Calculated properties

| Compound | Symmetry | Case | Method | Result |
|---|---|---|---|---|
| Al1 As1 N2 Ti4 | P-6m2, no. 187 | - | LDA | mean density of states in a window of roughly ±0.2 eV centred on EF 0.456 states/eV per atom |
| SrSn2Ge2 | P-3m1 | - | PBEsol | mean density of states in a window of roughly ±0.2 eV centred on EF 0.260 states/eV per atom; ħω_p (directional average) 3.873 eV; Drude ħω_p (ab-plane component) 4.572 eV; Drude plasma energy ħω_p along the c axis 1.783 eV; ⟨ρλ⟩ (orientational average) 27.30 10⁻¹⁶ Ω m²; (ρλ)_ab 20.32 10⁻¹⁶ Ω m² |
| Li7 P1 | Fm-3m, no. 225 | - | LDA (VWN) | mean density of states in a window of roughly ±0.2 eV centred on EF 0.401 states/eV per atom |
| Ir3 Rh1 Sr2 | R-3m, no. 166 | - | vdW-DF-cx | mean density of states in a window of roughly ±0.2 eV centred on EF 1.028 states/eV per atom |
| Ba1 Mg1 Pd2 Zn1 | I-4m2, no. 119 | - | r2SCAN | mean density of states in a window of roughly ±0.2 eV centred on EF 0.350 states/eV per atom; ħω_p (directional average) 4.013 eV; Drude ħω_p (ab-plane component) 4.453 eV; Drude plasma energy ħω_p along the c axis 2.941 eV; ⟨ρλ⟩ (orientational average) 21.57 10⁻¹⁶ Ω m²; (ρλ)_ab 18.00 10⁻¹⁶ Ω m² |
| Rh1 Ru1 Zr4 | P4/mmm, no. 123 | - | WC | mean density of states in a window of roughly ±0.2 eV centred on EF 0.786 states/eV per atom |
| As2 Sn1 Zn1 | R3m, no. 160 | - | LDA | mean density of states in a window of roughly ±0.2 eV centred on EF 0.068 states/eV per atom |
| Ti2Ag | I4/mmm | -0.5% uniaxial strain along [001] | HSE12s | mean density of states in a window of roughly ±0.2 eV centred on EF 0.389 states/eV per atom; avg. Fermi velocity vF 5.083 10⁵ m/s; energy difference ΔE with respect to the unstrained lattice 0.124 meV per atom; uniaxial stress σ (positive in tension) -0.260 GPa |
| C4 Ge1 Si4 Sn1 | P3m1, no. 156 | - | optB88-vdW | mean density of states in a window of roughly ±0.2 eV centred on EF 0.134 states/eV per atom |
| O1 Sc1 Y3 | Pm-3m, no. 221 | - | optB86b-vdW | mean density of states in a window of roughly ±0.2 eV centred on EF 1.196 states/eV per atom |
| SnGe | F-43m | - | PBEsol | mean density of states in a window of roughly ±0.2 eV centred on EF 0.046 states/eV per atom |
| Ag3 Al4 Cu1 | P4/mmm, no. 123 | lattice fixed to that of Ru3CuAl4 | PBEsol | mean density of states in a window of roughly ±0.2 eV centred on EF 0.302 states/eV per atom |